Computed values

Within HSE06 hybrid DFT, monoclinic Ba4YBi2TaO12 (P2/m) is found to have a theoretical bandgap of 0.74 eV.
triclinic CdIn3AsSe4 (P1) was studied in r²SCAN+rVV10, where its density equals 5.48 g cm⁻³, its E_hull (compound itself excluded from the hull) equals 8 meV/atom and its cohesive energy per atom equals 3.20 eV/atom.
orthorhombic CrWO4 (Cmmm) (temperature: 300) was studied in r²SCAN+U (remark: without scattering by spins), where its lattice thermal conductivity along the most conductive direction at 300 K (BTE, r2SCAN+U) equals 62.70 W/mK, its directionally averaged isotopically pure lattice thermal conductivity κ_lat at 300 K from the Boltzmann transport equation with r²SCAN+U equals 41.91 W/mK, its κph,a (300 K, r2SCAN+U BTE) equals 31.35 W/mK, its lattice thermal conductivity along the b axis at 300 K (BTE, r2SCAN+U) equals 29.93 W/mK and its κL along c at 300 K (r2SCAN+U, phonon BTE) equals 62.70 W/mK.
orthorhombic Na2AuBi (Cmcm) (temperature: 600, bands: hse06, carriers: electrons, doping: 19) was studied in phonons at Γ and the response to a field (r²SCAN+rVV10), where its static permittivity entered in the AMSET transport calculation equals 26.1 and its effective POP energy equals 15 meV.